DFT results

When the formation of N(CH3)2* and NH2* from (CH3)2NNH2* on molybdenum (110) precovered with C6H6 at an areal density of 1.7 × 10¹⁴ cm⁻² (1.75 nm² cell) is calculated with optB88-vdW//rev-vdW-DF2 (remark: the same calculation in rev-vdW-DF2 missed its lab check on clean surfaces' barriers; any barrier to entering the layer is left out), the apparent activation energy relative to the gas-phase reactant is -1.23 eV.